Computed values

Q: What does r2SCAN meta-GGA give for an O atom (bonded to 1 In, 1 Ga and 1 Zn; to 1 In, 1 Ga and 2 Zn without the defect; 2.77 Å from the defect) at interstitial H (charge +1; as a hydroxyl; nearest metals Zn at 2.3 Å, Zn at 2.6 Å, Zn at 2.6 Å, Zn at 2.7 Å and Ga at 2.8 Å) in amorphous InGaZnO4 (remark: such values missed their lab check; a learned potential made the glass)?
A: The ¹⁷O NMR quadrupolar coupling parameter C_Q is 3.95 MHz and the quadrupolar asymmetry parameter ηQ is 0.56.

Task: estimate the HSE06 on r2SCAN geometries result for a Zn atom (bonded to 3 O; to 4 O without the defect; 2.06 Å from the defect) at an O vacancy holding two H (charge +2; as one H on metal and a hydroxyl; the missing O was bonded to 1 Ga and 3 Zn; nearest metals Zn at 1.8 Å, Zn at 1.9 Å, Zn at 2.1 Å, Ga at 2.4 Å and In at 3.4 Å) in non-crystalline In–Ga–Zn oxide with [In]:[Ga]:[Zn] = 1:2:1 (remark: such values missed their lab check; a learned potential made the glass; the sign means little, as η is near 1).
Answer: zinc-67 quadrupolar coupling C_Q -41.5 MHz

Task: estimate the r2SCAN+rVV10//rev-vdW-DF2 result for the reaction Ta((CH3)3CN)(NH)* → Ta((CH3)3CNH)N* on N-terminated ε-TaN(10-11) (remark: the same calculation in rev-vdW-DF2 missed its lab check).
Answer: activation energy from the adsorbed reactant 2.07 eV

Q: What does r2SCAN with semicore states give for a Zn atom (bonded to 4 O at 1.95 to 2.12 Å) in amorphous In-Ga-Zn oxide (In:Ga:Zn = 3:2:1) (defect-free, quenched sample 1) (remark: such values missed their lab check; a learned potential made the glass)?
A: The zinc-67 quadrupolar coupling C_Q is 20.5 MHz.

Task: estimate the optB88-vdW//rev-vdW-DF2 result for the reaction POF3* → PF2O* + F* on Mo(110) (remark: not checked against measurements).
Answer: ΔE_rxn (species adsorbed separately) -1.51 eV

Task: estimate the HSE06 hybrid DFT result for a Si dangling bond backed by two O and one Si near the SiO2/Si(111) interface (1.4 Å into the a-SiO2 from interface 1) (remark: one site in one model; this method missed its lab check).
Answer: Fermi energy relative to the Si VBM at which charge states +1 and 0 are equally stable 0.64 eV, (+1/0) charge transition level below the CBM of Si 0.49 eV, (+1/0) charge transition level above the VBM of amorphous SiO2 4.15 eV and trap level (+1/0) below EC of a-SiO2 3.32 eV

Q: What does r2SCAN+rVV10 give for the band of the antisymmetric C-H stretch of CH3 bonded to N (the lower in wavenumber of 2 such; one mode per cell) at the reacting site after the step O-H* + SiMe2(NMe2)2 → O-SiMe(NMe2)2* + CH4 on a-SiO2 surface at a coverage of 4.1 OH/nm² (1.5 nm² surface cell) (remark: such values missed their lab check in r2SCAN+rVV10; one small patch, and a learned potential made the glass; the product may have lower forms)?
A: The harmonic frequency ω is 3046 cm⁻¹, the anharmonicity-corrected wavenumber (Morse model) is 2912 cm⁻¹ and the harmonic frequency ω of the deuterated analog (D for H) is 2254 cm⁻¹.

Task: estimate the rev-vdW-DF2//r2SCAN+rVV10 result for the reaction Ru(tmm)(CO)3 → Ru(tmm)(CO)2* + CO* (Ru(tmm)(CO)3 = tricarbonyl(trimethylenemethane)ruthenium) at a full inhibitor layer of CF3COOH (bound by CF3COOH → C2O2F3* + ½ H2; 6.1 per nm²) on bare Cu(111) (1.48 nm² cell) (remark: not checked against measurements; a surface atom is drawn up, over an unknown barrier; an unconfirmed saddle).
Answer: energy of the transition state with respect to the separated reactants 1.84 eV, transition-state energy relative to the adsorbed state 2.10 eV and change in transition-state energy due to the inhibitor (inhibited − uninhibited, most favorable site on each) 1.90 eV

Q: What does transition-state theory on ωB97M-V//r2SCAN+rVV10 give for the reaction O-H* + HfCp2Me2 → O-Hf(C5H5)2Me* + CH4 (HfCp2Me2 = bis(cyclopentadienyl)dimethylhafnium) at a full inhibitor layer of acetic acid (bound by AcOH + OH* → C2H3O2* + H2O; 6.7 per nm²), less one molecule per cell, on amorphous HfO2 with 6.7×10¹⁴ OH/cm² (surface cell area 1.19 nm², p = 10 Pa) (remark: not checked against measurements; a surface atom is drawn up, over an unknown barrier; an unconfirmed saddle; one patch of a glass that a learned potential made; with estimated vibrations)?
A: The Ea(from adsorbed state, 250 °C) in the Arrhenius rate law is 1.40 eV, the log10 of the surface reaction rate constant relative to the adsorbed state, k in s⁻¹, T = 250 °C is -1.9, the log10 of the rate constant of the reverse reaction in s⁻¹ at 250 °C is -11.4 and the decadic logarithm of the reaction probability per incident molecule at 250 °C is -12.6.

Task: estimate the ωB97M-V/C-PCM//B3LYP-D4 result for SiO2 etching by aqueous HF2⁻ plus NH4⁺ (cluster Si(OSiH3)2F-OSiH3, Si-O bond broken) (extra explicit H2O: 3, etchant: 1 mol/L, preassociated, mechanism: associative) (remark: this method missed its lab check; the change with temperature is unreliable).
Answer: log₁₀(k_TST/s⁻¹) per bond (80 °C, [preassociated etchant] = 1 M) 2.2

Q: What does r2SCAN+rVV10 give for the reaction P=O + NH3 → P(NH2)-OH of one molecule with one P=O bond in PSG with a 1:8 P:Si atomic ratio (modeled as Si32P4O74) (one typical site, bond length 1.46 Å, first shell of attacked P: O at 1.46, 1.55, 1.57, 1.58 Å, first shell of double-bonded O: 1 P) (remark: this method missed its lab check on reaction energies; the glass is a bond-switching model)?
A: The energy change on reaction, starting from the free gas and the gas-free glass (negative when favoured) is 0.71 eV.

Task: estimate the scalar-relativistic r2SCAN result for a two-atom system of uncharged P and S in free space (lowest electronic state found, unrestricted calculation).
Answer: S² expectation value at an internuclear distance of 0.9 Å 0.77, S² expectation value at an internuclear distance of 1 Å 0.76, S² expectation value at an internuclear distance of 1.1 Å 0.76, S² expectation value at an internuclear distance of 1.2 Å 0.76, S² expectation value at an internuclear distance of 1.3 Å 0.76 and S² expectation value at an internuclear distance of 1.4 Å 0.76

Q: What does optB88-vdW//r2SCAN+rVV10 give for methoxo(methyl)bis(methylcyclopentadienyl)hafnium adsorbed on a full inhibitor layer of ethanol (bound by EtOH → C2H5O* + ½ H2; 5.7 per nm²) on clean Ru(0001) (surface cell area 1.57 nm²) (remark: not checked against measurements)?
A: The molecular E_ads, negative for exothermic adsorption is -0.83 eV.

Q: What does PBE0-D3(BJ)/SMD//B3LYP-D4 give for aqueous Hf–N bond scission via acid hydrolysis with H3O⁺ in a Hf(OH)3-NH2 cluster representing the oxidized surface of hafnium nitride (3 additional explicit water molecules, 1 M etchant, hydrolysis) (remark: this method missed its lab check; includes the metal's uptake of water; the metal may hold too few waters)?
A: The Gibbs free energy of the reactant complex relative to the separated reactants at 25 °C is -127.6 kJ/mol, the relative Gibbs free energy of the Hf–N cleavage TS at 25 °C (separated reactants = 0) is -80.5 kJ/mol and the ΔG of the product complex vs. separated reactants (25 °C) is -127.7 kJ/mol.

Task: estimate the ωB97M(2)//PBE0-D3(BJ) result for the gas-phase reaction CuCp(thf) → CuCp + THF (thf: tetrahydrofuran) (remark: this method missed its lab check).
Answer: BDE_298 115.7 kJ/mol

Q: What does ωB97M-V without VV10//ωB97X-D3(BJ) give for gaseous InHI (name: hydridoiodoindium)?
A: The dipole moment is 2.23 D.

Q: What does (RPA+rSE)@PBEsol//r2SCAN+rVV10 give for the reaction HCl(g) → HCl(surface, split or whole) on initially clean beta-Si3N4(10-10) after adsorption of 3.0 × 10¹⁴ HCl molecules/cm² (1.32 nm² supercell) (remark: not checked against measurements; a rebuilt layer, which a real surface needn't reach)?
A: The avg. reaction energy, zero to current coverage is -4.01 eV.

Task: estimate the transition-state theory on r2SCAN+rVV10 result for the reaction SnCl2(g) + H* → SnHCl2* (insertion in a surface bond) at a surface Ge atom next to Si on (2×1) phase of H-capped Si(001) (cell area 2.36 nm²) (remark: not checked against measurements).
Answer: log10 of the rate constant (s⁻¹) for reaction from the adsorbed state at 800 °C 6.1 and log10 of the rate constant (s⁻¹) for reaction from the adsorbed state at 1000 °C 7.2

Q: What does PBE0-D3(BJ)/SMD//B3LYP-D4 give for the aqueous reaction GeH3-OH + HF (Ge-O bond cleavage) (associative pathway, 3 additional explicit waters, etchant concentration 1 mol/L) (remark: this method missed its lab check)?
A: The Gibbs energy of activation at 25 °C taken as the largest increase from the reactants or any preceding minimum is 62.2 kJ/mol and the log10 of the per-bond transition state theory rate in s⁻¹ at 25 °C in 1 M etchant is 1.9.

Task: estimate the r2SCAN-D4/SMD//B3LYP-D4 result for aqueous-phase oxidation of the Ge-H bond in the GeH(GeH3)2-H cluster model of Ge by the HO2⁻ anion (single-step oxidation in 1 M etchant, 3 extra water molecules treated explicitly) (remark: this method missed its lab check; the change with temperature is unreliable; B3LYP-D4 and ωB97M-V disagree, so the saddle may be misplaced; ωB97M-V's barriers for Ge and SiGe are far above those from measured etch rates).
Answer: log10 of the per-bond transition state theory rate in s⁻¹ at 80 °C in 1 M etchant 0.6

Task: estimate the DFT (PBEsol) result for the band of the scissor of CH2 bonded to C and Si (one mode per cell) at the reacting site after the step Si-H* + Si(nPr)Cl3 → Si-Si(nPr)Cl2* + HCl on hydrogen-terminated silicon (100)-(2×1) with one hydrogen atom at each end of every dimer (1.2 nm² surface cell) (remark: the product may have lower forms).
Answer: harmonic frequency ω 1358 cm⁻¹

Q: What does RPBE give for F(i) migration in Au (path: the lowest for long-range travel) (remark: the same calculation in PBEsol missed its lab check)?
A: The lowest principal value of the elastic dipole difference, saddle point minus orientation-averaged ground state (positive = expansive) is -1.2 eV, the ΔP2 (ΔP1 ≤ ΔP2 ≤ ΔP3), principal values of the saddle-point elastic dipole minus the orientation-averaged ground-state dipole, positive = expansive is 0.3 eV and the largest eigenvalue of ΔPij = Pij(saddle) − ⟨Pij(ground state)⟩ averaged over orientations (positive for lattice expansion) is 0.3 eV.

Task: estimate the B2GP-PLYP-D3(BJ)//ωB97X-D3(BJ) result for the gas-phase dissociative electron attachment e⁻ + SiF(NMe2)3 → SiF(NMe2)2⁻ + NMe2 (remark: not checked against measurements).
Answer: thermodynamic threshold energy at 0 K 3.11 eV

Q: What does PBEsol ΔSCF on r2SCAN+rVV10 geometries give for a surface Ni atom (bonded to 5 Si, and to As of the adsorbate; 0.1 Å below the adsorbate-free surface's top heavy atom) beside reacted AsH3 (split into AsH (on Ni and Si) and 2 × H (on Si)) on NiSi(010) (clean surface, Pnma indexing, b = shortest axis) (surface coverage 0.89 nm⁻²) (remark: its lab check passed, but had no case like this; the thin slab distorts; the surface is metastable, as it has a lower form; its calibration, in a metal, may not carry over; other products may be lower)?
A: The Ni 2p3/2 binding energy (referenced to the Fermi level, calibrated to one measured line) is 853.12 eV.

Q: What does transition-state theory on rev-vdW-DF2//r2SCAN+rVV10 give for the reaction O-H* + Hf(OtBu)4 → O-Hf(OtBu)3* + tBuOH (Hf(OtBu)4 = tetrakis(tert-butoxo)hafnium) on amorphous TiO2 with 4.1 OH per nm² (1.46 nm² cell, gas at 10 Pa) (remark: this method missed its lab check on sticking probabilities; an upper limit; crowded by its periodic images; no saddle was found; one patch of a glass that a learned potential made; the path is probably at a poor site)?
A: The log10(net TOF / s⁻¹) at 150 °C, without competing reactions is 4.1, the log10(net TOF / s⁻¹) at 250 °C, without competing reactions is 4.0, the log10(net TOF / s⁻¹) at 350 °C, without competing reactions is 4.0 and the log10(net TOF / s⁻¹) at 450 °C, without competing reactions is 3.9.

Task: estimate the r2SCAN meta-GGA result for an O atom (bonded to 1 Ga and 2 Zn; 3.00 Å from the defect) at interstitial H (charge +1; as a hydroxyl; nearest metals In at 2.5 Å, Zn at 2.5 Å, Zn at 2.5 Å, Ga at 2.9 Å and In at 3.2 Å) in non-crystalline In–Ga–Zn oxide with [In]:[Ga]:[Zn] = 1:1:2 (remark: not checked against measurements; a learned potential made the glass; without the cell's charged background, about 0.2 eV higher per unit of positive charge; with the core hole its sign may differ).
Answer: initial-state O 1s core-level binding energy shift relative to the O average in the defect-free film -0.41 eV and initial-state chemical shift of the O 1s XPS binding energy from the same atom's defect-free value -0.11 eV

Task: estimate the PBEsol ΔSCF on HSE06 geometries result for a Si atom (bonded to 1 O at 1.88 Å and 3 Si at 2.33 to 2.37 Å; 2.5 Å from the defect's centre; 0.7 Å into the Si0.75Ge0.25 from the interface) at interstitial H (charge +1; 1.3 Å into the amorphous SiO2 from the interface) in a stack of SiO2 on Si0.75Ge0.25(110) strained to Si (remark: atoms' shifts narrowly missed their lab check; one small model of the interface; the frozen core made Si's shifts 12% too large in test molecules).
Answer: ΔBE (Si 2p, same atom, with defect minus without) 0.57 eV, Si 2p initial-state shift referenced to the same atom without the defect 0.89 eV and final-state contribution to the Si 2p core-level shift relative to the same atom without the defect -0.32 eV

Q: What does one-shot HSE06 on r2SCAN+rVV10 orbitals and geometries give for a free-standing wurtzite (P6_3mc) ZnO(0001) slab with 6 cation layers (2×2 supercell, 2 Cl⁻ adsorbed on the positive surface and as many H⁺ on the negative surface per 36 Å² cell) (remark: this method missed its lab check; sensitive to the arrangement of H; the k-mesh can miss a band edge)?
A: The ionisation energy from the bulk band edge (polarisation's positive face) is 8.34 eV and the depth of the bulk valence band maximum below the vacuum level of the negative polar face is 5.91 eV.

Q: What does PBE0-D3(BJ)//ωB97X-D3(BJ) give for the gas-phase dissociative ionization e⁻ + Zr(OEt) → Zr + OEt⁺ (rearranged) + 2 e⁻ (remark: not checked against measurements; an atom's spin-orbit lowering may be too small)?
A: The thermodynamic threshold energy at 0 K is 11.10 eV.

Q: What does r2SCAN+rVV10 give for O_ad on free-standing ML 2H-MoTe2?
A: The favored charge state with the Fermi energy at the gap centre is 0.00 e.

Q: What does DFT (PBEsol) give for vacancy-assisted diffusion of substitutional Bi on Si sites in 4H-SiC (P6_3mc) (path: the lowest for long-range travel within one plane, charge +1) (remark: a rival form or path lies close; the supercell may bias an open shell's anisotropy; not checked against measurements)?
A: The slope of migration energy vs. tensile biaxial strain in the (001) plane is -311 meV/%, the min. dE_m/dε over orientations (uniaxial stress ∥ [100], tensile ε > 0) is -183 meV/% and the maximum strain derivative of the migration barrier over orientations, uniaxial stress along [100] (tensile strain positive) is -23 meV/%.

Q: What does r2SCAN+rVV10 give for a full inhibitor layer of pyridine (bound by pyridine → C5H4N* + ½ H2) on clean TiN(100) (lateral cell area 1.78 nm², 4.5 molecules per square nanometre) (remark: its electronic state is in doubt)?
A: The electron work function is 2.48 eV.